DFT results

an extra Ti atom in amorphous HfAl2O5, charge 0, mean over cells; PBEsol on r2SCAN geometries (remark: not checked against measurements; a learned potential made the glass; a lower path may be missing; charge or spin leaves the guest in some cells); barrier to migrate 10 Å from its lowest site: 2.97 eV
a-In-Ga-O (cation ratio In:Ga = 2:1), Ga atom (bonded to 5 O; 2.27 Å from the defect) at interstitial H (charge -1; as a hydroxyl; nearest metals Ga at 2.3 Å, Ga at 2.4 Å, In at 2.6 Å, In at 2.8 Å and Ga at 3.0 Å); DFT (r2SCAN) (remark: such values missed their lab check; a learned potential made the glass; it may ionize in a larger cell; metals trap two of the electrons, and in HSE06 such forms are almost never as stable as charge +1; includes a lasting rearrangement of the glass); quadrupole coupling C_Q of ⁷¹Ga: 15.8 MHz; field-gradient asymmetry η: 0.66
SiO2/Si3N4 stack, added O atom (bonded to 2 Si at 1.61 to 1.63 Å with an angle of 123°; 0.5 Å into the amorphous Si3N4 from the interface) at interstitial O (charge 0; 0.5 Å into the amorphous Si3N4 from the interface) in a stack; PBEsol ΔSCF on HSE06 geometries (remark: atoms' shifts narrowly missed their lab check; one small model of the interface; includes this model's interface dipole); core-level O 1s binding-energy shift (relative to the mean line inside the amorphous SiO2 without the defect): -0.74 eV; initial-state part of the O 1s shift (relative to the mean line inside the amorphous SiO2 without the defect): -0.27 eV; final-state (screening) part of the O 1s shift (relative to the mean line inside the amorphous SiO2 without the defect): -0.47 eV
amorphous In-Ga-Zn oxide (In:Ga:Zn = 2:1:1), 10 non-hydroxyl O atoms (those within 4 Å of the defect) at interstitial H (charge +1; as a hydroxyl; nearest metals Zn at 2.6 Å, In at 2.7 Å, In at 3.0 Å, In at 3.0 Å and In at 3.0 Å); DFT (r2SCAN) (remark: not checked against measurements; a learned potential made the glass; includes a lasting rearrangement of the glass; without the cell's charged background, about 0.2 eV higher per unit of positive charge); mean initial-state O 1s binding-energy shift (relative to the same atoms without the defect): -0.16 eV
CH2C adsorbed on Ir(111) precovered with 3.9 C per nm², 1.03 nm² cell; rev-vdW-DF2 (remark: the search may have missed a lower arrangement of the layer); shortest bond from adsorbate C to surface Ir: 1.99 Å; C-C bond length within the adsorbate: 1.41 Å; C-H bond length within the adsorbate: 1.09 Å
zinc blende gallium arsenide, complex formed by an As-site vacancy and a Be dopant on a Ga site, total magnetic moment 0 μB for q = +2 and 1 μB for q = +1; DD-r2SCAN (remark: one charge is never the lowest (negative U); such values missed their lab check); relaxation energy (charge +2, from the geometry of charge +1): 0.47 eV; Huang Rhys factor (charge +2, from the geometry of charge +1): 37; effective phonon energy (charge +2, along the +2/+1 configuration coordinate): 13 meV; relaxation energy (charge +1, from the geometry of charge +2): 0.36 eV; Huang Rhys factor (charge +1, from the geometry of charge +2): 30; effective phonon energy (charge +1, along the +2/+1 configuration coordinate): 11 meV
amorphous InGaZnO4 quenched at 270 K/ps, O atom (neighbours Ga at 1.87 Å (which has 4 O), Zn at 2.01 Å (4 O), Zn at 2.08 Å (4 O), In at 2.30 Å (6 O)), defect-free, melt-quenched sample 5, broadened by 1 eV, energy scale aligned to the experimental peak of ZnO; r2SCAN with a full core hole (remark: such values missed their lab check; a learned potential made the glass); onset of the O K-edge absorption (where the cross-section reaches 0.25 Mb): 532.53 eV; centroid of the O K-edge absorption (over 528 to 548 eV): 538.27 eV; peak energy of the O K-edge absorption (the only peak): 535.2 eV
Ga dangling bond with three N back-bonds plus an added H atom near the interface between HfO2 and GaN(0001), d = 0.7 Å into GaN, interface 1: Ga-polar GaN(0001)/HfO2; hybrid DFT (HSE06) (remark: one site in one model; a lower structure may be missing; not checked against measurements); passivation reaction energy (negative if exothermic) exchanging atoms with H2 molecules (Fermi level at mid-gap of GaN): 0.06 eV
C diffusion along the coincidence interface of Cu(111) with Ta-terminated WC-type TaN(0001), matched at 4:3 surface cells, rotated by 30°, TaN strained by -0.6% and -0.6%; RPBE (remark: the same calculation in r2SCAN missed its lab check; an idealized interface; some host atoms leave their sites in the lowest form); energy of the interstitial C above the most stable state of C there: 0.00 eV
AlAs [F-43m], in biaxial tension in (110), equal strains in the plane, free along its normal; DFT (r2SCAN); mean in-plane true stress (at 12% biaxial strain): 13.0 GPa; mean in-plane true stress (at 14% biaxial strain): 13.8 GPa; mean in-plane true stress (at 16% biaxial strain): 14.2 GPa; mean in-plane true stress (at 18% biaxial strain): 14.2 GPa; mean in-plane true stress (at 20% biaxial strain): 14.0 GPa; mean in-plane true stress (at 22% biaxial strain): 13.5 GPa
a-Ga-Zn-O (cation ratio Ga:Zn = 5:1), Zn atom (neighbours O at 1.91, 1.93, 2.00 and 2.03 Å; nearest metal Ga at 2.84 Å; 2.54 Å from the defect) at an O vacancy (charge +2; the missing O was bonded to 3 Ga and 1 Zn; nearest metals Ga at 1.9 Å, Ga at 2.3 Å, Zn at 2.5 Å, Ga at 2.8 Å and Ga at 3.0 Å); DFT (r2SCAN) (remark: such values missed their lab check; a learned potential made the glass; includes a lasting rearrangement of the glass; the sign means little, as η is near 1); quadrupole coupling C_Q of ⁶⁷Zn: 18.0 MHz; field-gradient asymmetry η: 0.96
α-Al2O3 [R-3c], Zr on Al's site next to Zr on Al's site, charge -2; DFT (r2SCAN); Bader charge of O (mean over 2 atoms 3.3 Å from the defect's centre): -1.64 e; Bader charge of Al (mean over 2 atoms 3.7 Å from the defect's centre): 2.51 e